DFT results

* Sr3P4 [Fdd2], holes: r2SCAN+SOC (remark: The undoped crystal's own electrons and holes change the coefficient by 10 μV/K or more up to 10¹⁸ per cm³ at 900 K, and the second set's often at heavier doping and lower temperature too. Those values hang on the gap, and on giving electrons and holes the same relaxation time. r2SCAN usually makes a gap too narrow. HSE06 gives these bands a gap of 1.49 eV) (PF/τ)_max (300 K) 17 ×10¹⁰ W/(m K² s), (PF/τ)_max (600 K) 25 ×10¹⁰ W/(m K² s), (PF/τ)_max (900 K) 27 ×10¹⁰ W/(m K² s)
* RbC4N5 [P21/c], holes: HSE06+SOC (remark: The holes are so heavy that they may hop rather than move in bands, which the calculation assumes) (PF/τ)_max (300 K) 2.0 ×10¹⁰ W/(m K² s), (PF/τ)_max (600 K) 1.7 ×10¹⁰ W/(m K² s), (PF/τ)_max (900 K) 1.4 ×10¹⁰ W/(m K² s)
* SrCa2Te3 [Immm], holes: HSE06+SOC (PF/τ)_max (300 K) 5.3 ×10¹⁰ W/(m K² s), (PF/τ)_max (600 K) 14 ×10¹⁰ W/(m K² s), (PF/τ)_max (900 K) 23 ×10¹⁰ W/(m K² s)
* Al$_{4}$Sb$_{3}$As [P-43m], p-type transport: HSE06+SOC (PF/τ)_max (600 K, abs(S) ≥ 100 μV/K) 18 ×10¹⁰ W/(m K² s), (PF/τ)_max (900 K, abs(S) ≥ 100 μV/K) 39 ×10¹⁰ W/(m K² s)
* Ag$_{2}$CdSnTe$_{4}$ [I-42m], electron carriers: HSE06+SOC (PF/τ)_max (300 K, abs(S) ≥ 100 μV/K) 0.93 ×10¹⁰ W/(m K² s), (PF/τ)_max (600 K, abs(S) ≥ 100 μV/K) 11 ×10¹⁰ W/(m K² s)
* AgMoO$_{3}$F [P2$_{1}$/m], p-type transport: HSE06+SOC (PF/τ)_max (300 K) 35 ×10¹⁰ W/(m K² s), (PF/τ)_max (600 K) 53 ×10¹⁰ W/(m K² s), (PF/τ)_max (900 K) 53 ×10¹⁰ W/(m K² s)
* HgIn$_{4}$As$_{4}$Se [R3m], electron carriers: HSE06+SOC (PF/τ)_max (300 K) 0.56 ×10¹⁰ W/(m K² s), (PF/τ)_max (600 K) 1.6 ×10¹⁰ W/(m K² s), (PF/τ)_max (900 K) 3.3 ×10¹⁰ W/(m K² s)
* KLaPdO3 [C2/m], holes: HSE06+SOC (PF/τ)_max (300 K) 20 ×10¹⁰ W/(m K² s), (PF/τ)_max (600 K) 32 ×10¹⁰ W/(m K² s), (PF/τ)_max (900 K) 37 ×10¹⁰ W/(m K² s)
* Bi$_{2}$GeSe$_{4}$ [R-3m], p-type transport: HSE06+SOC (PF/τ)_max (300 K) 25 ×10¹⁰ W/(m K² s), (PF/τ)_max (600 K) 67 ×10¹⁰ W/(m K² s), (PF/τ)_max (900 K) 92 ×10¹⁰ W/(m K² s)
* InBr3 [C2/m], electrons: HSE06+SOC (PF/τ)_max (300 K, abs(S) ≥ 100 μV/K) 5.2 ×10¹⁰ W/(m K² s)
* AgScSeS [R3m], p-type transport: r2SCAN+SOC (PF/τ)_max (300 K) 6.7 ×10¹⁰ W/(m K² s), (PF/τ)_max (600 K) 22 ×10¹⁰ W/(m K² s), (PF/τ)_max (900 K) 40 ×10¹⁰ W/(m K² s)
* TlNbOBr$_{4}$ [C2], electron carriers: r2SCAN+SOC (remark: The undoped crystal's own electrons and holes change the coefficient by 10 μV/K or more up to 10¹⁸ per cm³ at 900 K, and the second set's often at heavier doping and lower temperature too. Those values hang on the gap, and on giving electrons and holes the same relaxation time. r2SCAN usually makes a gap too narrow. HSE06 gives these bands a gap of 1.71 eV) (PF/τ)_max (300 K) 9.9 ×10¹⁰ W/(m K² s), (PF/τ)_max (600 K) 16 ×10¹⁰ W/(m K² s), (PF/τ)_max (900 K) 20 ×10¹⁰ W/(m K² s)
* AgGaTeSe [I212121], electrons: HSE06+SOC (PF/τ)_max (300 K) 1.3 ×10¹⁰ W/(m K² s), (PF/τ)_max (600 K) 3.5 ×10¹⁰ W/(m K² s), (PF/τ)_max (900 K) 6.8 ×10¹⁰ W/(m K² s)
* BaHCl [P4/nmm], holes: r2SCAN+SOC (PF/τ)_max (300 K) 15 ×10¹⁰ W/(m K² s), (PF/τ)_max (600 K) 27 ×10¹⁰ W/(m K² s), (PF/τ)_max (900 K) 30 ×10¹⁰ W/(m K² s)
* Sr$_{5}$Mo$_{2}$N$_{7}$ [P-1], p-type transport: r2SCAN+SOC (remark: The undoped crystal's own electrons and holes change the coefficient by 10 μV/K or more up to 10¹⁸ per cm³ at 900 K, and the second set's often at heavier doping and lower temperature too. Those values hang on the gap, and on giving electrons and holes the same relaxation time. r2SCAN usually makes a gap too narrow. HSE06 gives these bands a gap of 2.09 eV; The holes are so heavy that they may hop rather than move in bands, which the calculation assumes) (PF/τ)_max (300 K) 2.7 ×10¹⁰ W/(m K² s), (PF/τ)_max (600 K) 1.9 ×10¹⁰ W/(m K² s), (PF/τ)_max (900 K) 1.3 ×10¹⁰ W/(m K² s)
* Ca$_{2}$Zr$_{7}$O$_{16}$ [R-3], p-type transport: HSE06+SOC (PF/τ)_max (300 K) 6.8 ×10¹⁰ W/(m K² s), (PF/τ)_max (600 K) 12 ×10¹⁰ W/(m K² s), (PF/τ)_max (900 K) 15 ×10¹⁰ W/(m K² s)
* MgCd$_{7}$O$_{8}$ [P3m1], p-type transport: r2SCAN+SOC (remark: The undoped crystal's own electrons and holes change the coefficient by 10 μV/K or more up to 10¹⁹ per cm³ at 600 K and up to 10²⁰ at 900 K, and the second set's often at heavier doping and lower temperature too. Those values, of which some even have their sign reversed, hang on the gap, and on giving electrons and holes the same relaxation time. r2SCAN usually makes a gap too narrow. HSE06 gives these bands a gap of 1.45 eV) (PF/τ)_max (300 K) 12 ×10¹⁰ W/(m K² s), (PF/τ)_max (600 K) 28 ×10¹⁰ W/(m K² s), (PF/τ)_max (900 K) 38 ×10¹⁰ W/(m K² s)
* CaHf(PO$_{4}$)$_{2}$ [C2/m], p-type transport: r2SCAN+SOC (PF/τ)_max (300 K) 16 ×10¹⁰ W/(m K² s), (PF/τ)_max (600 K) 23 ×10¹⁰ W/(m K² s), (PF/τ)_max (900 K) 26 ×10¹⁰ W/(m K² s)
* SnSiF6 [Fm-3m], holes: r2SCAN+SOC (PF/τ)_max (300 K) 29 ×10¹⁰ W/(m K² s), (PF/τ)_max (600 K) 42 ×10¹⁰ W/(m K² s), (PF/τ)_max (900 K) 47 ×10¹⁰ W/(m K² s)
* Ga$_{2}$SbAs [I-42d], p-type transport: HSE06+SOC (PF/τ)_max (300 K) 5.1 ×10¹⁰ W/(m K² s), (PF/τ)_max (600 K) 19 ×10¹⁰ W/(m K² s), (PF/τ)_max (900 K) 40 ×10¹⁰ W/(m K² s)
* MgTa$_{2}$S$_{4}$ [Imm2], p-type transport: HSE06+SOC (PF/τ)_max (300 K, abs(S) ≥ 100 μV/K) 3.4 ×10¹⁰ W/(m K² s), (PF/τ)_max (600 K, abs(S) ≥ 100 μV/K) 14 ×10¹⁰ W/(m K² s), (PF/τ)_max (900 K, abs(S) ≥ 100 μV/K) 31 ×10¹⁰ W/(m K² s)
* wadeite (K$_{2}$ZrSi$_{3}$O$_{9}$), p-type transport: HSE06+SOC (remark: The holes are so heavy that they may hop rather than move in bands, which the calculation assumes) (PF/τ)_max (300 K) 14 ×10¹⁰ W/(m K² s), (PF/τ)_max (600 K) 20 ×10¹⁰ W/(m K² s), (PF/τ)_max (900 K) 22 ×10¹⁰ W/(m K² s)
* calcium magnesium pyrophosphate (CaMgP$_{2}$O$_{7}$) [P-1], p-type transport: r2SCAN+SOC (remark: The holes are so heavy that they may hop rather than move in bands, which the calculation assumes) (PF/τ)_max (300 K) 6.6 ×10¹⁰ W/(m K² s), (PF/τ)_max (600 K) 4.9 ×10¹⁰ W/(m K² s), (PF/τ)_max (900 K) 4.2 ×10¹⁰ W/(m K² s)
* Cs3OCl [Pnma], electrons: r2SCAN+SOC (PF/τ)_max (300 K) 2.8 ×10¹⁰ W/(m K² s), (PF/τ)_max (600 K) 9.1 ×10¹⁰ W/(m K² s), (PF/τ)_max (900 K) 18 ×10¹⁰ W/(m K² s)